Computed values

DFT-HSE06 run on GaN, substitutional Co impurity at the Ga site (Co_Ga), most stable geometry for each charge state (remark: not checked against measurements) finished: relaxation volume of the defect with charge 0 = -0.1 Å3, rate of change of formation energy with (001) in-plane biaxial tensile strain at charge 0 = -1 meV/%, lowest slope of formation energy vs. tensile strain among defect orientations, uniaxial stress along [100], charge 0 = -4 meV/%, highest slope of formation energy vs. tensile strain among defect orientations, uniaxial stress along [100], charge 0 = 7 meV/%
DFT-HSE06 run on monoclinic HfO2 (space group P21/c), interstitial Zr, in the lowest form on its migration path (remark: a rival form or path lies close; not checked against measurements) finished: relaxation volume at charge +4, Fermi level at the top of the valence band = 21.5 Å3, V_rel (q = +4, E_F = CBM) = 21.7 Å3
DD-r²SCAN run on ZnO, complex formed by a Zn-site vacancy and a substitutional Al impurity at the Zn site (V_Zn–Al_Zn), most stable geometry for each charge state (remark: not checked against measurements) finished: relaxation volume of the defect with charge 0 = -1.0 Å3, rate of change of formation energy with (001) in-plane biaxial tensile strain at charge 0 = -6 meV/%, lowest slope of formation energy vs. tensile strain among defect orientations, uniaxial stress along [100], charge 0 = -15 meV/%, highest slope of formation energy vs. tensile strain among defect orientations, uniaxial stress along [100], charge 0 = 10 meV/%
DD-r²SCAN run on ordered Hf₀.₅Zr₀.₅O₂ (space group Pc), complex formed by a H interstitial defect and a substitutional F impurity at the O site (Hᵢ–F_O), ordered alloy, ground-state structure in each charge state (remark: not checked against measurements) finished: relaxation volume of the defect with charge 0 = 2.5 Å3, rate of change of formation energy with (001) in-plane biaxial tensile strain at charge 0 = 1 meV/%, strain coefficient of the formation energy for uniaxial stress along [100], tension positive, charge state q = 0 = 12 meV/%
DFT-HSE06 run on beta-Si₃N₄, substitutional vanadium impurity at the Si site, most stable geometry for each charge state (remark: not checked against measurements) finished: relaxation volume at charge +1, Fermi level at the top of the valence band = 3.7 Å3, V_rel (q = +1, E_F = CBM) = 5.9 Å3, dΔE_f/dε for (001) in-plane biaxial strain (positive in tension), q = +1, ε_F = 0 at the VBM = -77 meV/%, rate of change of the formation energy with uniaxial-stress tensile strain along [100], q = +1, Fermi energy at the valence band edge, lowest value over orientations = -36 meV/%, formation energy change per unit tensile strain under [100] uniaxial stress, highest value over orientations, q = +1, E_F at the valence band maximum = -14 meV/%
DFT-r2SCAN run on Si, complex formed by a N interstitial defect and a substitutional N dopant (Nᵢ–N_Si), most stable geometry for each charge state finished: relaxation volume of the defect with charge 0 = -19.8 Å3, (dE_f/dε_∥)_min over orientations, (001) biaxial strain, tension positive, q = 0 = -1 meV/%, upper bound over defect orientations of the formation energy change per unit tensile biaxial strain in the (001) plane, defect charge 0 = 228 meV/%, lowest slope of formation energy vs. tensile strain among defect orientations, uniaxial stress along [110], charge 0 = -28 meV/%, highest slope of formation energy vs. tensile strain among defect orientations, uniaxial stress along [110], charge 0 = 133 meV/%
DFT-r2SCAN run on AlCo (space group Pm-3m), O interstitial defect (Oᵢ), energetically preferred site, O with 2 Co and 4 Al neighbors (remark: run without spin, though r2SCAN would give the crystal moments; rough, from a coarse k-mesh) finished: trace of the relaxation volume tensor = 9.7 Å3
DFT-r2SCAN run on Al3Nb (space group I4/mmm), Si on Al's site, the 2b Al site, D022 structure finished: point-defect relaxation volume from a 256-site supercell calculation = -3.2 Å3, separation between the defect atom and its nearest Nb neighbour = 2.64 Å, Bader charge of the Si defect atom = -1.03 e
DFT-PBEsol run on C54-TiSi₂, substitutional C impurity at the Si site (C_Si) (remark: not checked against measurements) finished: trace of the relaxation volume tensor = -7.2 Å3, rate of change of formation energy with (001) in-plane biaxial tensile strain = 82 meV/%, slope of defect formation energy vs. axial tensile strain, uniaxial stress in the [100] direction = 23 meV/%
DFT-PBEsol run on WC-type TaN, complex formed by a N-site vacancy and a substitutional O impurity at the N site (V_N–O_N), lowest-energy structure on the migration pathway (remark: a rival form or path lies close; not checked against measurements) finished: trace of the relaxation volume tensor = 0.0 Å3
DFT-r2SCAN run on W, substitutional Pt dopant (Pt_W) (remark: the same calculation in PBEsol missed its lab check) finished: trace of the relaxation volume tensor = -0.2 Å3, rate of change of formation energy with (110) in-plane biaxial tensile strain = 5 meV/%, slope of defect formation energy vs. axial tensile strain, uniaxial stress in the [100] direction = 2 meV/%
DFT-HSE06 run on 4H-SiC (space group P6₃mc), carbon divacancy (V_C–V_C), most stable geometry for each charge state (remark: not checked against measurements) finished: relaxation volume at charge +1, Fermi level at the top of the valence band = -3.0 Å3, V_rel (q = +1, E_F = CBM) = -2.6 Å3, dΔE_f/dε for (001) in-plane biaxial strain (positive in tension), q = +1, ε_F = 0 at the VBM = 268 meV/%, rate of change of the formation energy with uniaxial-stress tensile strain along [100], q = +1, Fermi energy at the valence band edge, lowest value over orientations = -21 meV/%, formation energy change per unit tensile strain under [100] uniaxial stress, highest value over orientations, q = +1, E_F at the valence band maximum = 170 meV/%
DFT-r2SCAN run on CaF2 (space group Fm-3m), vacancy of F, in its lowest form at each charge (remark: not checked against measurements) finished: relaxation volume at charge +1, Fermi level at the top of the valence band = 0.6 Å3, V_rel (q = +1, E_F = CBM) = 11.3 Å3, dΔE_f/dε for (001) in-plane biaxial strain (positive in tension), q = +1, ε_F = 0 at the VBM = -5 meV/%, first derivative of the defect formation energy with respect to tensile strain, [110] uniaxial stress, q = +1, Fermi level pinned at the top of the valence band = -1 meV/%
DFT-HSE06 run on low quartz (SiO₂), complex formed by a H interstitial defect and a substitutional F impurity at the O site (Hᵢ–F_O), most stable geometry for each charge state (remark: not checked against measurements) finished: relaxation volume of the defect with charge 0 = 26.6 Å3, rate of change of formation energy with (001) in-plane biaxial tensile strain at charge 0 = -103 meV/%, lowest slope of formation energy vs. tensile strain among defect orientations, uniaxial stress along [100], charge 0 = -65 meV/%, highest slope of formation energy vs. tensile strain among defect orientations, uniaxial stress along [100], charge 0 = -23 meV/%
DFT-r2SCAN run on Rh, Zr-vacancy complex (V_Rh–Zr_Rh), lowest-energy structure on the migration pathway (remark: the same calculation in PBEsol missed its lab check) finished: trace of the relaxation volume tensor = 1.1 Å3
DFT-PBEsol run on fluorite-type CoSi₂, substitutional P impurity at the Si site (P_Si) (remark: not checked against measurements) finished: trace of the relaxation volume tensor = -1.2 Å3, rate of change of formation energy with (001) in-plane biaxial tensile strain = 11 meV/%, slope of defect formation energy vs. axial tensile strain, uniaxial stress in the [100] direction = 3 meV/%
DFT-r2SCAN run on bixbyite In₂O₃, complex formed by the O self-interstitial and a H interstitial defect (Oᵢ–Hᵢ), most stable geometry for each charge state (remark: not checked against measurements) finished: relaxation volume at charge -1, Fermi level at the top of the valence band = 11.6 Å3, V_rel (q = -1, E_F = CBM) = 6.2 Å3, dΔE_f/dε for (001) in-plane biaxial strain (positive in tension), q = -1, ε_F = 0 at the VBM = -122 meV/%, rate of change of the formation energy with uniaxial-stress tensile strain along [110], q = -1, Fermi energy at the valence band edge, lowest value over orientations = -73 meV/%, formation energy change per unit tensile strain under [110] uniaxial stress, highest value over orientations, q = -1, E_F at the valence band maximum = -10 meV/%
DFT-r2SCAN run on alpha-Al₂O₃, Zn interstitial defect (Znᵢ), lowest-energy structure on the migration pathway (remark: a rival form or path lies close; not checked against measurements) finished: relaxation volume at charge +2, Fermi level at the top of the valence band = 12.9 Å3, V_rel (q = +2, E_F = CBM) = 28.8 Å3
DFT-PBEsol run on B2 AlRu, substitutional Ge impurity at the Al site (Ge_Al) (remark: not checked against measurements) finished: trace of the relaxation volume tensor = 0.0 Å3, rate of change of formation energy with (001) in-plane biaxial tensile strain = 0 meV/%, slope of defect formation energy vs. axial tensile strain, uniaxial stress in the [100] direction = 0 meV/%
DD-r²SCAN run on AlN, substitutional Hf impurity at the Al site (Hf_Al), most stable geometry for each charge state (remark: not checked against measurements) finished: relaxation volume at charge +1, Fermi level at the top of the valence band = 7.9 Å3, V_rel (q = +1, E_F = CBM) = 14.9 Å3, dΔE_f/dε for (001) in-plane biaxial strain (positive in tension), q = +1, ε_F = 0 at the VBM = -116 meV/%, first derivative of the defect formation energy with respect to tensile strain, [100] uniaxial stress, q = +1, Fermi level pinned at the top of the valence band = -41 meV/%
RPBE run on Ru, substitutional Re dopant (Re_Ru) (remark: the same calculation in PBEsol missed its lab check) finished: trace of the relaxation volume tensor = 1.0 Å3, rate of change of formation energy with (001) in-plane biaxial tensile strain = -25 meV/%, slope of defect formation energy vs. axial tensile strain, uniaxial stress in the [100] direction = -9 meV/%
DFT-HSE06 run on baddeleyite (ZrO₂), complex formed by a substitutional F impurity at the O site and a substitutional Cl impurity at the O site (F_O–Cl_O), most stable geometry for each charge state (remark: not checked against measurements) finished: relaxation volume at charge +2, Fermi level at the top of the valence band = 5.3 Å3, V_rel (q = +2, E_F = CBM) = 4.1 Å3, dΔE_f/dε for (001) in-plane biaxial strain (positive in tension), q = +2, ε_F = 0 at the VBM = -189 meV/%, first derivative of the defect formation energy with respect to tensile strain, [100] uniaxial stress, q = +2, Fermi level pinned at the top of the valence band = 43 meV/%
DD-r²SCAN run on ZnGaInO₄ (space group P2/m), complex formed by the O self-interstitial and a substitutional Al impurity at the Ga site (Oᵢ–Al_Ga), ordered cation sublattice, most stable configuration taken separately for each charge state (remark: not checked against measurements) finished: relaxation volume at charge +2, Fermi level at the top of the valence band = 12.2 Å3, V_rel (q = +2, E_F = CBM) = 19.6 Å3, dΔE_f/dε for (001) in-plane biaxial strain (positive in tension), q = +2, ε_F = 0 at the VBM = 48 meV/%, first derivative of the defect formation energy with respect to tensile strain, [100] uniaxial stress, q = +2, Fermi level pinned at the top of the valence band = -86 meV/%
DFT-r2SCAN run on NiSi (space group Pnma), Si-on-Ni antisite (Si_Ni) finished: point-defect relaxation volume from a 192-site supercell calculation = 6.3 Å3, separation between the defect atom and its nearest Si neighbour = 2.39 Å, Bader charge of the Si defect atom = 0.15 e